Simulation summary

compound; space group; system; functional; remark; result
tetragonal strontium titanate; I4/mcm; iridium incorporated on the titanium sublattice, charge +2, spin 3/2, about C1 symmetry, nucleus: Sr with 12 O at 2.66 to 2.83 Å, 3.37 Å from the atom with the most spin; PBEsol on HSE06 geometries; some of the distortion may be the host's own; "CQ(⁸⁷Sr) 13.5 MHz; local spin population from Voronoi analysis 0.006 electrons"
monoclinic hafnium oxide; -; complex of strontium incorporated on the hafnium sublattice and copper at an interstitial site, charge 0, spin 1/2, about C1 symmetry, nucleus: Sr with 7 O at 2.27 to 2.48 Å, part of the defect, 3.04 Å from the atom with the most spin; hybrid DFT (HSE06); -; "CQ(⁸⁷Sr) 47.9 MHz; η 0.55; local spin population from Voronoi analysis -0.001 electrons; d-orbital spin population in the atom's PAW sphere -0.001 electrons"